DFT results

1. hydroxylated α-cristobalite SiO2(101) (single silanols, 4.9 OH/nm²), band of the torsion of OH bonded to Hf (the lower in wavenumber of 2 such; one mode per cell) at the reacting site before the step O-Hf(C5H5)(OH)2* + H2O → O-Hf(OH)3* + CpH (earlier: HfCp(NMe2)3 binds at O-H and loses NMe2 as HNMe2, then H2O replaces the grafted group's NMe2 with OH, releasing HNMe2 (twice)), cell area 1.6 nm²: r2SCAN+rVV10 (remark: such values missed their lab check in r2SCAN+rVV10; less sure, as it couples to atoms that were held) harmonic wavenumber 471 cm-1, harmonic wavenumber with D in place of H 351 cm-1